Simulation summary

At the DFT-PBEsol level, Ti5W4Al2B4C5 (space group P63/mmc) shows a compression modulus of 251 GPa.

According to DFT-r2SCAN, rhombohedral C2 Sb2 Ti3 (space group R-3m) has a compression modulus of 66 GPa.

According to DFT-r2SCAN, cubic Cu3 Nd3 Sb4 (space group I-43d) has a compression modulus of 78 GPa.

At the DFT-r2SCAN level, orthorhombic CaMgO2 (calcium magnesium oxide) (space group Pnma) shows a compression modulus of 127 GPa.

At the DFT-r2SCAN level, trigonal As1 B6 P5 (space group P3m1) shows a compression modulus of 164 GPa.

According to DFT-r2SCAN, CrB-type SrGe (space group Cmcm) has a compression modulus of 42 GPa.

According to DFT-r2SCAN, LiCoP (space group P4/nmm) has a compression modulus of 75 GPa.

At the DFT-PBEsol level, trigonal Cs1 Li17 Nb18 O36 (space group P-3) shows a compression modulus of 129 GPa.

According to r²SCAN+rVV10, hexagonal As3 Sr3 Yb2 (space group P63/mcm) has a compression modulus of 45 GPa.

According to DFT-r2SCAN, trigonal Ba3 O9 Os2 Zn1 (space group P-3m1) has a compression modulus of 157 GPa.

At the DFT-r2SCAN level, tetragonal Ba3 F2 O5 Y2 (space group I4/mmm) shows a compression modulus of 92 GPa.

At the DFT-r2SCAN level, triclinic Cs5 F36 In1 Ta6 (space group P1) shows a compression modulus of 13 GPa.

According to DFT-r2SCAN, tetragonal La1 Ru1 Sc3 Sn2 Sr1 (space group P4mm) has a compression modulus of 60 GPa.

At the r²SCAN+rVV10 level, orthorhombic Ba4 O16 Rb5 Ta4 (space group Cmmm) shows a compression modulus of 38 GPa.

According to DFT-r2SCAN, orthorhombic Al2 B1 Mn1 (space group Pmmn) has a compression modulus of 107 GPa.

According to r²SCAN+U, orthorhombic Cr1 Ga1 O4 (space group Cmcm) has a compression modulus of 107 GPa.